compound & system & theory & remark & infrared intensity (per cell, field normal to the surface) [km/mol] \\
\hline
OH-terminated α-cristobalite SiO$_2$(101) with 4.9 single Si-OH groups per nm² & band of the bend of OH bonded to Hf and Si (one mode per cell) at the reacting site before the step O-HfI3* + H → O-HfI2* + HI (earlier: HfI4 binds at O-H and loses I as HI), 1.6 nm² per periodic cell & rev-vdW-DF2 & not checked against measurements & 100 \\